First-principles data

TaMoSeTe$_3$ (P-3m1) was studied in LDA (VWN), where its calculated band gap equals 0.00 eV.
Within WC, Zn3SSeTe (No. 156) (-1.5% biaxial strain in the (0001) plane) is found to have a calculated band gap of 0.24 eV.